First-principles data

compound	space group	case	theory	result
Co5Cr	Amm2	(010) surface, thickness t = 3.7 Å	PBEsol+DMFT	largest lasting moment of a d shell in the paramagnet 1.329 μB; largest instantaneous moment of a d shell 2.413 μB; mass enhancement of the quasiparticles 3.198
Ag8Sc	I4/mmm	(110) surface, thickness t = 18.3 Å	DFT-r2SCAN	mean distance to the nearest neighbour 2.897 Å; distance between the film's outermost nuclei 16.55 Å; shortest distance between two atoms 2.854 Å
MgScPt4Si2	Amm2	Pd substituting for Pt (site 2 of 2), 1 in 12	PET-MAD-S 1.6 (machine-learned potential)	substitution energy 0.30 eV
Ag2Y3La	P4/mmm	(110) surface, thickness t = 5.1 Å	DFT-r2SCAN	surface energy 0.92 J/m2